{"formula": "CuAu-ordered InGaP2", "xc": "HSEsol", "calculated band gap [eV]": 1.77, "measured": "InGaP2 (phase not stated): band gap = 1.8 eV"}
{"formula": "BaPbSi2O6", "sg": "Amm2, orthorhombic", "xc": "PBE0@PBE", "calculated band gap [eV]": 4.89}
{"formula": "zinc-blende AlAs", "sg": "F-43m, cubic", "case": "+2.4% [001] uniaxial strain, lateral dimensions fixed", "xc": "PBE0@PBE", "calculated band gap [eV]": 2.74, "measured": "unstrained AlAs (F-43m): band gap = 2.16 eV (approximate)"}
{"formula": "WMoGe2Si2", "sg": "Cm, monoclinic", "case": "+2.4% equibiaxial strain in (010)", "xc": "GGA-PBEsol", "calculated band gap [eV]": 0.00}
{"formula": "In3GaSb4", "sg": "Cm", "xc": "PBE+D3", "calculated band gap [eV]": 0.00}
{"formula": "LiAuS2", "sg": "Pnnm, orthorhombic", "xc": "B3LYP", "calculated band gap [eV]": 2.16}
{"formula": "GeSi7", "sg": "P-43m, cubic", "xc": "GGA-PBE", "calculated band gap [eV]": 0.39}
{"formula": "TiReSe4", "sg": "P-6m2", "xc": "LAK", "calculated band gap [eV]": 0.00}